DFT results

[WC] Mg2SeS in P-4m2, 2 + 2 superlattice: cell volume per atom = 25.0 Å³ per atom
[r²SCANh] CuRbS in I4/mmm, initial space group I4/mmm: calculated minimum direct band gap = 2.764 eV
[PBEsol] W2Ru3Ir3 in P-6m2: D(E) averaged from about 0.2 eV below to about 0.2 eV above EF = 0.503 states/eV per atom, VRH shear modulus G = 225.3 GPa, VRH Young's modulus = 561.4 GPa, elastic stiffness constant C11 = 675.6 GPa, elastic stiffness constant C12 = 212.8 GPa, elastic stiffness constant C13 = 198.1 GPa
[MS2] TiZrHfS6 in Cm: calculated Eg = 0.73 eV
[r2SCAN] HgIn4SeTe2 in P2/m, pressurized to 1 GPa: cell volume per atom = 27.7 Å³ per atom
[r²SCAN+SOC] NbZrSi2 in P21/m: cell volume per atom = 16.4 Å³ per atom
[r2SCAN] Mg2CaP2 in P-3m1, -1.2% uniaxial strain parallel to [0001]: cell volume per atom = 21.4 Å³ per atom
[DD-PBE0] CdHgZn2Se4 in P3m1: calculated minimum direct band gap = 0.952 eV
[r2SCAN] Li2BaMg2Ge2 in R-3m: heat of formation = -0.51 eV/atom
[vdW-DF] Pd3Mg2Sb in P-3m1, biaxial ε∥ = -2.4%, (0001) plane: calculated Eg = 0.00 eV
[HSE06] NbSrSbO6 in P312: calculated Eg = 4.34 eV
[r2SCAN] GeSi5C6 in P-4m2: lowest optical-branch frequency at the BZ center (negative for an imaginary mode) = 170.8 cm⁻¹, Tr(κL)/3 at 300 K = 203.3 W/(m K), 300 K lattice thermal conductivity (LTC) transverse to the c axis = 245.4 W/(m K), κl,avg (300 K, no isotope scattering) = 256.7 W/(m K)
[OFR2] CoCuAl2 in P4/mmm: D(E) averaged from about 0.2 eV below to about 0.2 eV above EF = 0.523 states/eV per atom, avg. Fermi velocity vF = 4.676 10⁵ m/s
[rigid-ion Morse (force field)] Zn5MgO6 in C222: cell volume per atom = 11.7 Å³ per atom
[r2SCAN] NbK2O3F in I4mm: cell volume per atom = 15.3 Å³ per atom
[r²SCAN-L] Al2RhCu in P4/mmm: D(E) averaged from about 0.4 eV below to about 0.4 eV above EF = 0.369 states/eV per atom